bare Mo(110), O atom (bonded to 3 Mo of the surface) of reacted CO2 (split into O (on Mo) and CO (on Mo)), coverage 0.89 per nm² | r2SCAN+rVV10 (remark: other products may be lower) | minimum O–Mo bond distance to the substrate: 2.03 Å | longest O–Mo bond length to the surface: 2.04 Å | height relative to the topmost heavy atom of the surface before adsorption: 1.2 Å